Calculated properties

## 4H-silicon carbide, P_Si-Al_Si complex, 4H polytype, 0 charge state, Si site with 4 C neighbors at 1.88–1.89 Å
DFT (r2SCAN) results
remark: such values missed their lab check
initial-state Si 2p core-level binding energy shift relative to the pristine crystal, averaged over 2 atoms at 4.1 Å from the defect center (lower value of 2 inequivalent site types at that distance): -0.19 eV
initial-state Si 2p core-level binding energy shift relative to the pristine crystal for an atom 4.1 Å from the defect center (higher value of 2 inequivalent site types at that distance): 0.19 eV
initial-state ΔBE(Si 2p) vs. defect-free crystal (single atom at r = 4.6 Å from defect center): -0.19 eV